Formula; Symmetry; observed; Functional; Result
Na2AgP; P63/mmc; -; HSE06; "calculated smallest direct band-gap energy E_g,dir 0.23 eV; volumetric mass density 3.77 g cm⁻³; energy relative to competing phases 57 meV per atom"
CuRhTeSe3; Pc; -; r2SCAN; "volumetric mass density 7.32 g cm⁻³; energy relative to competing phases 16 meV per atom; cohesive energy 3.51 eV/atom; total density of states (TDOS) at E_F 0.28 per eV per atom"
ThGe₂O₆; P6₃/mcm, hexagonal; -; HSE06; calculated smallest direct band-gap energy E_g,dir 6.41 eV
OsNiBi₂BaO₉; P2₁, monoclinic; -; a learned potential, on a structure that the potential relaxed and DFT didn't; "MLIP-relaxed volume (no DFT relaxation) 13.44 A^3/atom; ΔE_f with both energy and relaxation from an ML potential instead of DFT -1.392 eV/atom; MLIP energy above competing phases (MLIP-relaxed structure, no DFT relaxation) 30 meV per atom"
Co₂O₅S; I4₁/amd, tetragonal; -; r2SCAN+rVV10; calculated smallest direct band-gap energy E_g,dir 0.86 eV
skutterudite iridium triarsenide; -; density 9.12 g/cm³ (skutterudite); r2SCAN; "volumetric mass density 8.97 g cm⁻³; energy relative to competing phases -79 meV per atom; cohesive energy 4.43 eV/atom"
Sc-Ni-Al compound ScNi₄Al; P4/mmm, tetragonal; -; r2SCAN; "modulus of rigidity 80 GPa; Young's modulus 207 GPa"
SrBaP₂Se₆; P2₁, monoclinic; -; r2SCAN+rVV10; total magnetic moment per atom 0.00 μB per atom
Na₂SrTiO₄ (sodium strontium titanium oxide); I-42m, tetragonal; -; r2SCAN; calculated band-gap energy 4.70 eV
SrIBr (strontium bromide iodide); P2₁/c, monoclinic; -; r2SCAN+rVV10; E_form -2.16 eV/atom
NaAuSe (sodium gold selenide); Cmcm, orthorhombic; -; HSE06; calculated smallest direct band-gap energy E_g,dir 2.79 eV
Cs₂KTlBr₆ (cesium potassium thallium bromide); Fm-3m, cubic; -; r2SCAN+rVV10; "volumetric mass density 4.26 g cm⁻³; energy relative to competing phases 34 meV per atom; cohesive energy 2.85 eV/atom"